Calculated properties

crystal; space group; theory; result
monoclinic W2Co2NiRh; C2, no. 5; r²SCAN; "average distance between Ni and its 12 nearest neighbours 2.617 Å; average distance between Rh and its 12 nearest neighbours 2.623 Å"
orthorhombic Mo2WPt6Cu2Ni; Amm2, no. 38; r²SCAN; average distance between Ni and its 12 nearest neighbours 2.689 Å
orthorhombic Ta2NiPd3Au2; C222, no. 21; r²SCAN; average distance between Ni and its 12 nearest neighbours 2.780 Å
Co2Pt6Cu5Ni3; C2; r²SCAN; "average distance between Ni and its 12 nearest neighbours 2.619 Å; average distance between Cu and its 12 nearest neighbours 2.638 Å"